r²SCAN gives an In substitutional on Si (next to 1 Si and 3 Sn) in Si3CSn2 (P3m1, No. 156) (1 in 12) a substitution energy of 0.69 eV.